Calculations on Mg3Rh4Sb (R-3m) with r2SCAN meta-GGA yield a Re εr at 633 nm wavelength of -1.9 and an imaginary dielectric function ε2(633 nm) of 18.
With r²SCAN+rVV10, we obtain for vanadium diselenide (R-3m) a Re εr at 633 nm wavelength of 0.09 and an imaginary dielectric function ε2(633 nm) of 12.
Calculations on CaIn (Cmmm) with r2SCAN meta-GGA yield a Re εr at 633 nm wavelength of -7.0 and an imaginary dielectric function ε2(633 nm) of 14.
With r2SCAN meta-GGA, we obtain for CaLa5Ir4 (C2/m) a Re εr at 633 nm wavelength of 7.1 and an imaginary dielectric function ε2(633 nm) of 17.
Calculations on FeNiScSi2 (I-4m2) with r2SCAN meta-GGA yield a Re εr at 633 nm wavelength of -0.61 and an imaginary dielectric function ε2(633 nm) of 14.
With r²SCAN+rVV10, we obtain for Bi5Ca (Cmmm) a Re εr at 633 nm wavelength of -18 and an imaginary dielectric function ε2(633 nm) of 29.
With r2SCAN meta-GGA, we obtain for Ba3Ga2GeSi (Imm2) a Re εr at 633 nm wavelength of 7.9 and an imaginary dielectric function ε2(633 nm) of 15.
With r2SCAN meta-GGA, we obtain for Gd2LiRu (Fm-3m) a Re εr at 633 nm wavelength of 0.87 and an imaginary dielectric function ε2(633 nm) of 17.
Calculations on Ba2Mg3Pd2 (C2/m) with r2SCAN meta-GGA yield a Re εr at 633 nm wavelength of -7.6 and an imaginary dielectric function ε2(633 nm) of 11.
Calculations on AgIr4S8 (C2/m) with r2SCAN meta-GGA yield a Re εr at 633 nm wavelength of 13 and an imaginary dielectric function ε2(633 nm) of 6.7.
With r2SCAN meta-GGA, we obtain for CuIrRhSn (F-43m) a Re εr at 633 nm wavelength of -1.8 and an imaginary dielectric function ε2(633 nm) of 19.
With r2SCAN meta-GGA, we obtain for CaPtGe (Pnma) a Re εr at 633 nm wavelength of -4.0 and an imaginary dielectric function ε2(633 nm) of 10.
Calculations on Al3Ge4MgSr2 (P-4m2) with r2SCAN meta-GGA yield a Re εr at 633 nm wavelength of 12 and an imaginary dielectric function ε2(633 nm) of 13.
With r2SCAN meta-GGA, we obtain for Ca3Ag3Sb2As (P-62m) a Re εr at 633 nm wavelength of 17 and an imaginary dielectric function ε2(633 nm) of 9.4.
Calculations on Pt3Sc4 (R-3) with r2SCAN meta-GGA yield a Re εr at 633 nm wavelength of -5.4 and an imaginary dielectric function ε2(633 nm) of 13.
Calculations on P2Sc6Se3Zn (C2/m) with r2SCAN meta-GGA yield a Re εr at 633 nm wavelength of 1.3 and an imaginary dielectric function ε2(633 nm) of 7.5.
Calculations on AgBi2Sc (P4/mmm) with r2SCAN meta-GGA yield a Re εr at 633 nm wavelength of -9.1 and an imaginary dielectric function ε2(633 nm) of 20.
With r2SCAN meta-GGA, we obtain for Hf2Au8Al (Immm) a Re εr at 633 nm wavelength of -3.2 and an imaginary dielectric function ε2(633 nm) of 20.
With r2SCAN meta-GGA, we obtain for OsSi3Sm (I4mm) a Re εr at 633 nm wavelength of 3.7 and an imaginary dielectric function ε2(633 nm) of 25.
With r2SCAN meta-GGA, we obtain for Ni4Sr3Zn2 (C2/m) a Re εr at 633 nm wavelength of -3.9 and an imaginary dielectric function ε2(633 nm) of 14.
With r2SCAN meta-GGA, we obtain for MgRh6SiP3 (P-6m2) a Re εr at 633 nm wavelength of 6.4 and an imaginary dielectric function ε2(633 nm) of 19.
Calculations on O4PdSr2 (I4/mmm) with r2SCAN meta-GGA yield a Re εr at 633 nm wavelength of 2.3 and an imaginary dielectric function ε2(633 nm) of 3.2.
Calculations on GaPt2Rh (P4/mmm) with r2SCAN meta-GGA yield a Re εr at 633 nm wavelength of 4.1 and an imaginary dielectric function ε2(633 nm) of 25.
With r2SCAN meta-GGA, we obtain for Mg5In2Sn2 (C2/m) a Re εr at 633 nm wavelength of -17 and an imaginary dielectric function ε2(633 nm) of 30.
With r2SCAN meta-GGA, we obtain for FeRhCu2 (I-4m2) a Re εr at 633 nm wavelength of -3.4 and an imaginary dielectric function ε2(633 nm) of 26.
Calculations on AsAu4Ca (F-43m) with r2SCAN meta-GGA yield a Re εr at 633 nm wavelength of 20 and an imaginary dielectric function ε2(633 nm) of 26.
Calculations on Ag2AuS4Sn (I-42m) with r2SCAN meta-GGA yield a Re εr at 633 nm wavelength of 6.3 and an imaginary dielectric function ε2(633 nm) of 4.0.
With r2SCAN meta-GGA, we obtain for Ca2PdPt4Si3 (P-4m2) a Re εr at 633 nm wavelength of -6.0 and an imaginary dielectric function ε2(633 nm) of 17.
With r2SCAN meta-GGA, we obtain for AgAl4Ca2Ga3 (P-4m2) a Re εr at 633 nm wavelength of 8.3 and an imaginary dielectric function ε2(633 nm) of 23.
With r²SCAN+rVV10, we obtain for BiCa2Ge2 (P4/mbm) a Re εr at 633 nm wavelength of -1.1 and an imaginary dielectric function ε2(633 nm) of 26.
With r²SCAN+rVV10, we obtain for La3NSeTe (P21/m) a Re εr at 633 nm wavelength of 2.9 and an imaginary dielectric function ε2(633 nm) of 2.7.
Calculations on Sr2PtZn6 (P-3m1) with r2SCAN meta-GGA yield a Re εr at 633 nm wavelength of -14 and an imaginary dielectric function ε2(633 nm) of 16.